Simulation summary

According to r²SCAN+rVV10, initially unpassivated 4H-SiC(112̄0) with 22.4 nm⁻² adsorbed F (1.07 nm² surface cell) (remark: a rebuilt layer, which a real surface needn't reach) has a ⟨q_Bader⟩ before modification, lifted surface Si bonded to 3 added F of 2.76 e, a mean Bader charge on the modified surface, lifted Si bonded to 3 added F of 3.28 e, an initial mean length of the Si–C back bonds that survive modification, for surface Si that ends up lifted and bonded to 3 added F of 1.764 Å and an average post-modification Si–C bond distance over the unbroken backbonds of lifted surface Si coordinated to 3 added F of 1.876 Å.